Calculated properties

Calculations on HCOOH adsorbed on the (321) face of molybdenum already covered with 2.4 cyclopentadienyl ligands per square nanometer (1.67 nm² surface supercell) with optB88-vdW//rev-vdW-DF2 (remark: the same calculation in rev-vdW-DF2 missed its lab check on clean surfaces; the layer has a lower arrangement that the search missed) yield a binding energy to the surface (negative if bound) of -1.73 eV.